Computed values

| Formula | Symmetry | Case | Method | Remark | ΔE_f [eV atom⁻¹] | expt. |
|---|---|---|---|---|---|---|
| β-PbO | Pbcm, #57 | relaxation started from Pbcm | optB88-vdW | - | -1.26 | formation enthalpy = -218 kJ/mol (298 K, yellow form) |
| Ga2SeS | R3m | - | LDA | - | -0.69 | - |
| sulphotsumoite (Bi3Te2S) | - | - | r²SCAN+rVV10 | doubtful: it includes the strain energy of another functional's geometry | -0.24 | - |
| Cs2Pb2Br3I3 | Cmmm | - | PBEsol | - | -1.29 | - |